Simulation summary

crystal  space group  case  functional  remark  result
GaInAs₂  Pmn2₁  (100) slab, t_film = 12.4 Å  DFT (r2SCAN)  -  ionization potential 5.22 eV
SnPb₅S₄Se₂  P1  -  DFT (PBEsol)  -  a-axis lattice constant 4.206 Å; length of lattice vector b 8.420 Å; length of lattice vector c 9.399 Å
C11b Cr2Al  I4/mmm  (100) surface, 5.8 Å film  DFT (PBEsol)  doubtful  average nearest-neighbor distance 2.292 Å; separation of the film's two opposite outermost atomic planes 4.784 Å; separation of the closest pair of atoms 2.157 Å
BiSi₂NbO₈  I-4m2  (100) slab, t_film = 6.8 Å  DFT (PBEsol)  -  E_surf 0.51 J/m^2
MgCdZn6O8  Cm  -  mBJ  -  electron effective mass m* 0.34 m0
TlNi₂Se₂  I4/mmm  (101) slab, t_film = 11.0 Å  DFT (PBEsol)  -  work function φ 4.85 eV
Mo₅Ti  P4/mmm  -  DFT (PBE)  -  volume 15.8 Å3/atom
rock-salt MgS  -  (001) slab, t_film = 15.7 Å  DFT (r2SCAN)  -  EA 2.34 eV
ZnCd₃Te₃S  R3m  -  DFT (PBEsol)  doubtful  ε(0) 12.7
AlGaN₂  P3m1  (11-20) slab, t_film = 4.8 Å  HSE06@PBE  -  calculated Eg 2.70 eV
Ti3In  -  (0001) film, about 7 Å thick  DFT (PBE)  -  work function φ 4.18 eV
Al₄Cu  C2/m  (001) slab, t_film = 5.9 Å  PBE+D3  -  density of states within about 0.2 eV of the Fermi energy 0.403 states/eV per atom
Ni₂Fe₃  R-3m  (0001) slab, t_film = 4.0 Å  vdW-DF2  -  calculated Eg 0.00 eV
GeBiSbTe₄  -  2D form  DFT (PBE)  doubtful  ionization potential 5.21 eV
Zn₂STe  P3m1  -  PET-MAD-S 1.6 (machine-learned potential)  -  volume 24.0 Å3/atom
Ru4GeSi3  R3  -  hybrid DFT (HSE06)  -  calculated largest eigenvalue gap in the neighborhood of the Fermi level 0.721 eV; calculated energy of the lowest unoccupied state relative to the highest occupied state 0.721 eV
MoTiZnO₆  Cm  (010) slab, t_film = 7.3 Å  DFT (LDA)  -  E_surf 0.76 J/m^2
Cd₂AsCl  P3m1  (11-20) slab, t_film = 8.9 Å  MACE-MPA-0 (machine-learned potential)  -  E_surf 0.05 J/m^2
Sb4SeS3Te2  Pm  -  hybrid DFT (HSE06)  -  calculated Eg 0.86 eV
Heusler AlRu₂Nb  -  (110) slab, t_film = 8.7 Å  MACE-MPA-0 (machine-learned potential)  -  E_surf 2.35 J/m^2
3R-MoS2  R3m  sheet, 4 layers  PBE+D3(BJ)  -  cleaving energy 0.55 J/m^2
Pd₃P₂S₈  P-3m1  In_Pd center, 16.7% In doping  PBE+D3(BJ)  -  a-axis lattice constant 6.756 Å; length of lattice vector c 7.381 Å; mean dopant-site bond length (CN = 4) 2.779 Å; per-atom volume change ΔV/V0 1.657 %
IrCo  P4/mmm  -  DFT (PBEsol)  -  volume 12.2 Å3/atom
W₂TaSi₆  C2/m  Hf_Ta center, 1/5 substitution  DFT (PBEsol)  -  energy of substitution 0.31 eV